Computed values

CuCl₂(001) facet, reaction Cu* + 2 Cl* + CNCH3(g) → Cu vacancy + CuCl2(CNCH3)(g) at a top Cu atom (originally bonded to 4 Cl), 1.67 nm² surface cell by rev-vdW-DF2//r2SCAN+rVV10 (remark: not checked against measurements; a lower magnetic state may exist; its electronic state is in doubt) → ΔE_rxn per atom removed (overall reaction) 1.57 eV
F/α-cristobalite SiO₂(101) at a coverage of 4.9 nm⁻², etch step (*O)3SiF + H(g) → (*O)2SiF• + *OH (H• breaking the Si-O back bond, from the O side), 1.63 nm² surface cell by r2SCAN+rVV10 → outward dipole moment of the cell with the products adsorbed, relative to the unreacted surface 0.11 e Å
the reaction Ru(acac)2(CO)2* → Ru(CH3C(O)CHC(CH2)O)(acac)(CO)2* + H* on Ru(10-15) precovered with 5.9 Si per nm², 1.69 nm² cell, acac: acetylacetonate by r2SCAN+rVV10//rev-vdW-DF2 (remark: the same calculation in rev-vdW-DF2 missed its lab check on clean surfaces' barriers) → intrinsic activation energy of the surface step, from the adsorbed reactant 0.41 eV, energy of the activated complex relative to the reactant in the gas phase -1.99 eV
hexagonal germanium dioxide, fluorine incorporated on the oxygen sublattice adjacent to a hydrogen interstitial, charge 0, C1 symmetry, local vibrational mode: the 2nd highest of 3, mainly a stretch of Ge-F, in a phonon gap by PBEsol at r2SCAN's lattice (remark: its lab check passed, but had no case like this) → ν_harm 650 cm⁻¹
titanium silicon carbide (Ti₃SiC₂) (space group P6₃/mmc), lanthanum diffusion via vacancies, substitutional on the Si site, paired with V_Si by RPBE on r2SCAN geometries (remark: not checked against measurements) → E_b(solute–vacancy), with E_b > 0 for attraction -0.07 eV
aqueous [Zr(C₆H₁₀NO₄)(OH)(H₂O)₂] complex, capped octahedral, singlet, ligand bound by 2 alcohol O, 1 amine N and 1 carboxyl O; ligand, in any protonation state: bicinate by B3LYP-D4/C-PCM with no outer waters → O-H bond distance (most positive H) 0.971 Å, E_ZPE 604.5 kJ/mol, CN(Zr) 7
monoclinic hafnium oxide, aluminum incorporated on the hafnium sublattice adjacent to sulfur incorporated on the oxygen sublattice, charge 0, spin 1/2, on the O site with 3 Hf at a mean 2.08 Å, about C1 symmetry, nucleus: Al with 4 O at 1.76 to 2.09 Å and 1 S at 2.25 Å, part of the defect, 2.25 Å from the atom with the most spin by HSE06 (remark: this charge is never the stable one) → ²⁷Al C_Q -7.47 MHz, η_EFG 0.61, net spin within the atom's Voronoi cell -0.003 electrons, site-projected net spin of s character (PAW sphere) -0.001 electrons, p-projected spin magnetization within the atom's PAW sphere -0.001 electrons
wurtzite GaN (space group P63mc), Mn on Ga's site next to interstitial Be, in its lowest form at each charge by r²SCAN (remark: not checked against measurements) → minimum eigenvalue of the elastic dipole tensor P(q = +1), electron chemical potential at the VBM (positive for a defect that expands the host) 8.5 eV, middle principal elastic dipole moment at charge +1, Fermi level at VBM (sign convention: positive expands the crystal) 10.5 eV, highest principal component of the elastic dipole tensor, P_max (charge state +1, Fermi level at the valence band maximum, positive for expansion of the host) 13.8 eV
h-boron nitride, magnesium incorporated on the boron sublattice adjacent to the nitrogen vacancy, at the measured lattice, charge +1, spin 1/2, about Cs symmetry, nucleus: B with 3 N at 1.42 to 1.47 Å, 1.42 Å from the atom with the most spin, mean of 2 alike by PBEsol on HSE06 geometries → isotropic hyperfine parameter a for ¹¹B 3.67 MHz, b(¹¹B) (A∥ = a + 2b) 4.11 MHz, nuclear quadrupole coupling constant of ¹¹B 3.37 MHz, net spin within the atom's Voronoi cell 0.016 electrons
stibnite Sb2S3 (space group Pnma), Sn on Sb's site, on the 4c site with 5 S neighbours at a mean 2.70 Å, in the growth that favours it most, with chemical potentials relative to the elements of -0.52 eV for Sn and -0.01 eV for Sb by r2SCAN+rVV10 with HSE06 band edges (remark: not checked against measurements) → formation energy (charge +1, Fermi level at VBM) -0.08 eV, formation energy (charge 0, Fermi level at VBM) 0.67 eV, formation energy (charge -1, Fermi level at VBM) 1.24 eV, formation energy with the Fermi level at midgap 0.33 eV
(Y, Nb) co-doped monoclinic ZrO₂ (P21/c) with 6.25% Y and 6.25% Nb on the cation sites, in-plane cell vectors of the polar phase's (001) plane scaled by +2% biaxial strain, own orientation of lowest energy, one special quasi-random Zr₂₈Y₂Nb₂O₆₄ cell by r2SCAN+rVV10 (remark: not checked against measurements) → energy difference from the polar Pca2_1 film, E − E_film(Pca2_1) -56.7 meV per formula unit
vitreous GeSe₂, one HCl molecule, bottleneck of one cell, d(center–nearest atom) = 1.69 Å in the unperturbed host, guest–host d_min = 2.20 Å for H···Se by transition-state theory on r2SCAN+rVV10 (remark: not checked against measurements; a learned potential made the glass; may hold only below about 10^4 Pa; the gas only turns or shifts at the saddle; the barrier is only a lower bound for its path; a lower path may be missing; the top is approximate, as no saddle converged; uncertain by an order of magnitude or more; a real film may be far more permeable) → common logarithm of that cell's permeation coefficient in mol/(m s Pa) for a dilute gas at 25 °C -28.5